formula  space group  system  functional  remark  result
CdGeCl6  -  sheet  optB88-vdW  doubtful  directionally averaged hole effective mass (harmonic mean) 2.360 m_0
LiBiCl$_{2}$Br$_{2}$  Cmmm  -  PBEsol+D3(BJ)  doubtful  directionally averaged hole effective mass (harmonic mean) 0.656 m_0
Mg$_{3}$Zn$_{3}$TeSe$_{5}$  P31m  -  DFT (PBEsol)  -  directionally averaged hole effective mass (harmonic mean) 0.313 m_0; Voigt–Reuss–Hill shear modulus 18.13 GPa; modulus of elasticity (Hill average) 48.81 GPa; max. Γ phonon freq. (computed cell) 294.9 cm-1; MgZnTe$_{2}$–MgZnSe$_{2}$ mixing energy (P3m1 endmembers as reference) -11.51 meV/atom; Hill-averaged Poisson ratio 0.346
ordered SbCl$_{1.5}$I$_{1.5}$  P31m  -  revPBE+D3(BJ)  doubtful  directionally averaged hole effective mass (harmonic mean) 1.897 m_0
Zn$_{2}$CdGa$_{2}$GeO$_{8}$  Cm  -  DFT (PBE)  doubtful  directionally averaged hole effective mass (harmonic mean) 2.408 m_0
TaVNb$_{2}$O$_{10}$  Cm  -  DFT (PBEsol)  -  directionally averaged hole effective mass (harmonic mean) 3.023 m_0
InGa$_{2}$P$_{2}$As  Cm  -  r2SCAN meta-GGA  -  directionally averaged hole effective mass (harmonic mean) 0.182 m_0
Hf3SnGe2Si2O16  P1  -  DFT (PBE)  doubtful  directionally averaged hole effective mass (harmonic mean) 2.886 m_0
ordered Mg$_{0.8}$Zn$_{0.2}$O  Immm  -  DFT (PBEsol)  -  directionally averaged hole effective mass (harmonic mean) 2.150 m_0; Voigt–Reuss–Hill shear modulus 110.7 GPa; modulus of elasticity (Hill average) 270.7 GPa; Hill-averaged Poisson ratio 0.223; polycrystalline longitudinal sound velocity 8.524 km s⁻¹
Al$_{5}$InP$_{3}$As$_{3}$  Cm  -  DFT (PBE)  -  directionally averaged hole effective mass (harmonic mean) 0.280 m_0; In$_{2}$PAs–Al$_{2}$PAs mixing energy (Cm endmembers as reference) 8.857 meV/atom
YSc4AlN6  Pm  -  mBJ  -  directionally averaged hole effective mass (harmonic mean) 0.445 m_0
ZrSnSi$_{2}$O$_{8}$  Immm  -  RPBE  -  directionally averaged hole effective mass (harmonic mean) 1.744 m_0